| compound | symmetry | functional | remark | Ti4N–Hf4N mixing energy (Cmmm endmembers as reference) [meV atom⁻¹] |
|---|---|---|---|---|
| HfTi3N | Amm2, no. 38 | r2SCAN-L | doubtful: it includes the strain energy of another functional's geometry | 29.61 |